Crystal & Symmetry & Case & Theory & Remark & Smallest-magnitude ¹¹B A-tensor principal component [MHz] & Intermediate-magnitude principal value of A(¹¹B) [MHz] & Boron-11 HFC principal value (largest in magnitude) [MHz] & Core-polarization correction to the ¹¹B Fermi-contact hyperfine coupling [MHz] \\
\hline
h-boron nitride & P6$_3$/mmc, No. 194 & Al–C complex (Al$_\text{B}$–C$_\text{B}$), at the measured lattice, charge 0, spin 1/2, about C1 symmetry, nucleus: B with 3 N at 1.41 to 1.49 Å, 2.58 Å from the atom with the most spin & HSE06 hybrid DFT & in a test radical the isotropic part was over 25% off the all-electron value & -0.43 & 1.54 & 7.95 & -4.12 \\